Calculated properties

[r2SCAN] monoclinic ScZr2 (space group C2/c, monoclinic): absorptive part of the interband relative permittivity at 0.5 eV = 59, absorptive part of the interband relative permittivity at 0.75 eV = 49, absorptive part of the interband relative permittivity at 1 eV = 43, absorptive part of the interband relative permittivity at 1.25 eV = 33, absorptive part of the interband relative permittivity at 1.5 eV = 28, absorptive part of the interband relative permittivity at 2 eV = 26
[r2SCAN] orthorhombic Ta2Pt (space group Fmmm, orthorhombic): lightness (L*) = 80, a* coordinate in CIELAB color space = -1, yellowness (b*) = 0.00, C* value in CIELAB color space = 1
[r2SCAN] Sc4Pd2Ga (space group R-3m): absorptive part of the interband relative permittivity at 0.5 eV = 74, absorptive part of the interband relative permittivity at 0.75 eV = 46, absorptive part of the interband relative permittivity at 1 eV = 28, absorptive part of the interband relative permittivity at 1.25 eV = 26, absorptive part of the interband relative permittivity at 1.5 eV = 18, absorptive part of the interband relative permittivity at 2 eV = 12
[r2SCAN+rVV10] rhombohedral BiInS2 (space group R-3m, rhombohedral): absorptive part of the interband relative permittivity at 0.5 eV = 9.5, absorptive part of the interband relative permittivity at 0.75 eV = 11, absorptive part of the interband relative permittivity at 1 eV = 12, absorptive part of the interband relative permittivity at 1.25 eV = 17, absorptive part of the interband relative permittivity at 1.5 eV = 18, absorptive part of the interband relative permittivity at 2 eV = 29
[r2SCAN+U] rhombohedral MnZr(BO3)2 (space group R-3, rhombohedral): largest on-site spin moment (sphere-integrated) = 4.33 μ_B
[r2SCAN] monoclinic Sc2CuAs (space group P21/m, monoclinic): first-neighbor distance r(Cu–As) = 2.48 Å, first-neighbor distance r(Sc–Cu) = 2.76 Å
[r2SCAN] monoclinic Pd4BBi (space group C2/c, monoclinic): bulk elastic modulus = 132 GPa
[r2SCAN] monoclinic Na3MoN3 (space group Cc, monoclinic): mean net atomic charge of Na from Bader analysis = 0.85 e, mean net atomic charge of Mo from Bader analysis = 2.12 e, mean net atomic charge of N from Bader analysis = -1.56 e
[r2SCAN] orthorhombic La2Ni3Zn (space group Fmmm, orthorhombic): mean net atomic charge of La from Bader analysis = 1.41 e, mean net atomic charge of Ni from Bader analysis = -0.80 e, mean net atomic charge of Zn from Bader analysis = -0.43 e
[r2SCAN] orthorhombic AgSn5 (space group Cmmm, orthorhombic): lightness (L*) = 93, a* coordinate in CIELAB color space = 0.00, yellowness (b*) = 1, C* value in CIELAB color space = 1
[r2SCAN] monoclinic NiGeP3 (space group Cc, monoclinic): N(EF) = 0.31 per eV per atom
[r2SCAN shifted to the HSE06 gap] Li3In(PO4)2 (space group C2/m): 589 nm refractive index for polarization 27° off the c-axis = 1.67, refractive index for 589 nm light polarised parallel to the b-axis = 1.68, refractive index for 589 nm light polarised at an angle of 26° to the a-axis = 1.70
[r2SCAN] hexagonal HfZrNi4Ga2 (space group P-6m2, hexagonal): Drude plasma frequency = 4.42 eV, vF,rms = 4.18 ×10⁵ m/s, bulk resistivity × electron mean free path = 11.3 ×10⁻¹⁶ Ω m², minimum unscreened plasma frequency = 3.51 eV, ħω_p (max) = 4.81 eV, ρ × λ (best axis) = 9.79 ×10⁻¹⁶ Ω m²
[r2SCAN] Ca4Ni3In16 (space group P4/mmm): mean net atomic charge of Ca from Bader analysis = 1.30 e, mean net atomic charge of Ni from Bader analysis = -0.53 e, mean net atomic charge of In from Bader analysis = -0.22 e
[r2SCAN] tetragonal BiCu3S4 (space group I-42m, tetragonal): shear modulus μ = 19.2 GPa, Young's modulus = 53.0 GPa, Poisson's ratio (μ) = 0.38, volumetric mass density = 5.42 g/cm³, bulk modulus = 74.7 GPa, universal elastic anisotropy index = 0.37
[r2SCAN+rVV10 shifted to the HSE06 gap] monoclinic C14H20N2O3 (space group C2, monoclinic): n∞ = 1.71, high-frequency dielectric constant = 2.93, refractive index at 589 nm = 1.75, birefringence Δn at long wavelengths = 0.193, optical birefringence at 589 nm = 0.219, Abbe no. = 30